La diffusion along the Σ5 (210)[001] symmetric tilt grain boundary in fcc Rh / r2SCAN (remark: this method missed its lab check) / La_Rh–V_Rh pair migration barrier along [001]: 3.36 eV / La_Rh–V_Rh pair migration barrier along [1-20]: 4.02 eV